compound	symmetry	case	functional	electronic density of states near the Fermi level (within about 0.2 eV) [states/eV per atom]
WMoTaC3	P-6	using the WMoCrC3 cell parameters	revTPSS	0.334
MgRh2NiC	P4/mmm	-	OFR2	0.282